Computed values

| formula | symmetry | system | functional | remark | result |
|---|---|---|---|---|---|
| an extra Sb atom in organosilicate glass (SiCOH) with one methyl group to three Si | - | charge 0, mean over cells | DFT (r2SCAN) | the glass is a bond-switching model | Bader charge of Sb in the initial-state minimum before the hop 0.37 e; initial-state total magnetic moment for migration 1 μ_B; Sb nearest-neighbor distance before migration 2.17 Å; elastic strain energy of the glass network at the start of migration 4.27 eV |
| zinc-blende gallium(III) antimonide | - | point defect Sb_{Ga}, charge 0, atom: Sb with 4 Sb at 2.90 to 2.93 Å, part of the defect | DFT (r2SCAN) | - | net Bader charge on Sb in the ground state 0.17 e; Sb Bader charge variation ΔQ with respect to the perfect lattice 0.48 e |
| Sb interstitial in a-TiB2 | - | relaxation started from the biggest holes in the network, averaged over sites | DFT (r2SCAN) | a learned potential made the glass | Bader charge of Sb at rest 0.03 e; volume assigned to antimony at rest by Bader partitioning of the charge density 19.8 Å³; magnetic moment of Sb at rest (not at a saddle point) 0 μ_B; shortest Sb–X distance (X = any atom), relaxed geometry 2.35 Å |
| zirconium mononitride | Fm-3m, no. 225 | Sb diffusing by the vacancy mechanism, Zr-site substitutional–vacancy pair, vacancy also on the Zr site | DFT (r2SCAN) | - | Bader atomic charge of antimony in the transition-state configuration 0.66 e; m_Sb at the TS 0 μ_B; defect relaxation volume in the saddle-point configuration 12.8 Å³; minimum Sb-N distance at the transition state 2.19 Å; minimum Sb-Zr distance at the transition state 2.74 Å |
| aluminium nitride | P63mc, no. 186 | decohesion at a (10-10) layer of antimony atoms substituting for nitrogen, hexagonal wurtzite, antimony at 1.62 atoms per nm² or 1 per 4 primitive cells in the plane, uncharged cell, to be split between atomic planes 1.79 Å apart exposing Al and N on both surfaces, Sb embedded in the host before separation | DFT (r2SCAN) | - | partial charge on antimony from Bader analysis -2.10 e; d_min(Sb-Al) 2.365 Å; out-of-plane expansion at the sheet 0.21 Å |
| an extra Sb atom in amorphous Ru70Ta30 | - | relaxed from the largest voids, mean over sites | DFT (r2SCAN) | a learned potential made the glass | Q_B(Sb) at the TS of the lowest-E_a hop -0.08 e; V_Bader(Sb) at the lowest-barrier saddle point 18.6 Å³; magnetic moment of Sb at the saddle point of the jump with the lowest migration barrier 0 μ_B; nearest-neighbor distance of Sb at the saddle point of the lowest-barrier hop 2.55 Å |
| hafnium mononitride | Fm-3m, no. 225 | Sb diffusing interstitially | DFT (r2SCAN) | - | QTAIM charge of Sb in the ground-state configuration -1.44 e; Sb magnetic moment in the lowest-energy configuration 0 μ_B; defect relaxation volume in the ground state 38.7 Å³; d_min(Sb-Hf) in the lowest-energy configuration 2.54 Å; d_min(Sb-N) in the lowest-energy configuration 3.15 Å |